DFT results

* interstitial H in loosely packed, low-density amorphous InGaZnO₄ (4.75 g/cm³), q = 0, hydroxyl, d(O–Ga) = 2.07 Å, d(O–Zn) = 2.15 Å, d(O–In) = 2.32 Å, d(H···O) = 2.36 Å to the next O: r2SCAN (remark: a learned potential made the glass) d_O-H 0.973 angstrom, QB(H) 0.59 e
* a Si dangling bond (backed by two O and one Si) with added OH near the interface of SiO2 on Si(001) (model 2), 0.9 Å into the amorphous SiO2 from interface 1: r2SCAN (remark: one site in one model; this method missed its lab check) O-H bond length, charge state 0 0.967 angstrom, ν̃_harm(O-H), charge state 0 3660 cm⁻¹, anharmonic O-H stretch LVM frequency, charge state 0 3433 cm⁻¹, harmonic ν(O-D) at q = 0 2665 cm⁻¹, anharmonic fundamental O–²H stretch wavenumber, charge state 0 2544 cm⁻¹